Computed values

Crystal  Space group  Theory  Computed bandgap [eV]
monoclinic Am2ClF6  C2/m  HSE  0.32
YMg4Rh  Pmma  r²SCAN  0.00